First-principles data

Task: estimate the HSE result for MgHSe [C2/m, monoclinic].
Answer: theoretical electronic band gap 4.15 eV